SiC (P63mc), interstitial C at the C core of the Frank partial of vacancy type, 4H polytype, Burgers vector 1/4[0001], line along ⟨11-20⟩, fault plane (0001), lowest core structure found, one defect per 12.3 Å of line by DFT (r2SCAN) (remark: this method missed its lab check in Si; the core shifts or is rebuilt, so it depends on the defects' spacing; may include the metastable core's own relaxation) => binding energy to the dislocation (positive if they attract, charge 0) 5.14 eV, binding energy to the dislocation (positive if they attract, charge +2) 4.79 eV, binding energy to the dislocation (positive if they attract, charge +1) 4.92 eV
Si (#227), Cu dopant on the Si lattice site at the Shockley partial with 30° between its line and Burgers vector, Burgers vector 1/6⟨112⟩, line along ⟨110⟩, glide plane (111), core structure: glide set, with its core atoms paired along the line, one defect per 15.4 Å of line by HSE06 on r2SCAN geometries (remark: the same calculation in r2SCAN missed its lab check) => binding energy to the dislocation (positive if they attract, Fermi level 0.16 eV above the valence band) 1.39 eV, binding energy to the dislocation (positive if they attract, Fermi level 1.11 eV above the valence band) 1.32 eV
InP (#216), Si_P at the P core of the Lomer edge dislocation, Burgers vector 1/2⟨110⟩, line along ⟨110⟩, glide plane (001), core structure: 5/7 ring, one defect per 16.7 Å of line by DFT (r2SCAN) (remark: this method missed its lab check in Si; includes the potential of a charged line, which depends on the cell; the crystal between the cell's cores is strongly sheared) => binding energy to the dislocation (positive if they attract, charge -1) 0.86 eV